r²SCAN run on Ca2Ta2O7 (Fd-3m), P substituting for O (next to 2 Ta), 1 in 28 finished: total magnetic moment per cell = 1 μB, maximum atom-resolved spin moment = 0.455 μB
SevenNet-0 (machine-learned potential) run on MoRhP (Pnma), (010) surface, 7.8 Å film finished: surface energy γ = 1.28 J/m2
GGA-PBEsol run on ordered In₀.₅Ga₀.₅N (Pmc2₁), (100) face, t_film = 8.3 Å finished: IP = 5.45 eV
r²SCAN run on NaFeSe₂O₈ (C2/m), substitutional fluorine on the oxygen site (FO) (site 3 of 3), 1 out of 24 finished: unit-cell parameter a = 8.269 Å, b lattice parameter = 5.529 Å, lattice parameter c = 7.129 Å, average distance from the impurity site to its closest neighbour = 1.786 Å, ΔV/V (per-atom volumes) = 1.672 %
GGA-PBEsol run on W-Al compound W₂Al (P3̄m1) finished: lowest zone-center optical phonon frequency (negative if imaginary) = 151.6 1/cm
r²SCAN run on Sc-Co compound ScCo₂ (P6₃/mmc), (101̄0) face, t_film = 12.4 Å finished: near-Fermi-level density of states (DOS, window half-width ≈ 0.2 eV) = 0.750 states/eV per atom, electron spin polarization in an energy window around E_F = -33.95 %, maximum atom-resolved spin moment = 1.951 μB
LDA run on Y-V-Rh compound Y₂VRh₃ (R3̄m) (remark: doubtful: it includes the strain energy of another functional's geometry) finished: heat of formation = -0.69 eV atom⁻¹
r2SCAN+D3(BJ) run on BaTeI (C2/m), Se substituting for I, 1 in 10 (remark: doubtful) finished: total magnetic moment per cell = 0.478 μB, maximum atom-resolved spin moment = 0.042 μB